Si5CGe4 (I-4m2)
functional: r2SCAN meta-GGA
volume: 18.7 Å³/atom

MnSi4 (I4/mmm)
functional: PBEsol+DMFT
largest local d moment surviving at long times in the paramagnet: 0.652 Bohr magnetons
maximum instantaneous local moment of a d shell: 1.886 Bohr magnetons
quasiparticle mass renormalisation: 1.661